{"compound": "near-interface oxygen vacancy in the Al2O3/In-terminated InP(001) stack", "system": "3.5 Å into the amorphous Al2O3 from interface 1, the upper cation-terminated (001) face of InP against Al2O3, at a site bonded to 3 Al", "method": "HSE06", "remark": "one site in one model; one charge is only metastable; includes a wider rearrangement of the stack; a lower structure may be missing; this method missed its lab check", "transition level above valence band of InP (+2/+1) [eV]": 2.55, "transition level below conduction band of InP (+2/+1) [eV]": -1.23, "transition level above valence band of amorphous Al2O3 (+2/+1) [eV]": 4.10, "transition level below conduction band of amorphous Al2O3 (+2/+1) [eV]": 1.33, "transition level above valence band of InP (+2/0) [eV]": 1.66, "transition level below conduction band of InP (+2/0) [eV]": -0.34}